bixbyite In2O3(111) hydroxylated with 3.4 bridging OH nm⁻², etch step *In + *OH + HF(g) + NH3(g) → *In-F + H2O(g) + NH3(g) (HF turning OH into H2O, with NH3 as the proton's relay), 1.78 nm² cell | r²SCAN+rVV10 | bond length d_In–F in the product for the bond formed in the reaction 2.36 angstrom